hafnon (HfSiO$_4$), titanium–vacancy complex (TiHf–VO), charge -1, spin 1/2, about Cs symmetry, nucleus: Ti with 7 O at 2.11 to 2.27 Å, part of the defect and with the most spin by r²SCAN on HSE06 geometries -> atomic spin population (Voronoi partitioning) 0.953 electrons
4H-SiC (P63mc), B on Si's site next to C on Si's site, 4H polytype, charge 0, spin 1/2, on the quasi-cubic site of Si and the quasi-cubic site of Si, about C1 symmetry, nucleus: Si with 4 C at 1.88 to 1.92 Å, 4.31 Å from the atom with the most spin by DFT-HSE06 -> atomic spin population (Voronoi partitioning) 0.013 electrons, integrated s spin density inside the atomic PAW sphere 0.002 electrons, p-projected spin magnetization within the atom's PAW sphere 0.007 electrons, d-orbital spin population in the atom's PAW sphere 0.001 electrons
C (Fd-3m), Cd on C's site, charge -1, spin 1/2, about C3v symmetry, nucleus: C with 4 C at 1.54 to 1.57 Å, 4.7 Å from the atom with the most spin, mean of 3 alike by r²SCAN on HSE06 geometries -> atomic spin population (Voronoi partitioning) 0.004 electrons
C-type Y$_2$O$_3$, hydrogen–oxygen complex (H$_{\mathrm{i}}$–O$_{\mathrm{i}}$), charge 0, spin 1/2, about C1 symmetry, nucleus: Y with 6 O at 2.25 to 2.30 Å, 4.18 Å from the atom with the most spin by PBEsol on HSE06 geometries (remark: this charge is never the stable one) -> atomic spin population (Voronoi partitioning) 0.006 electrons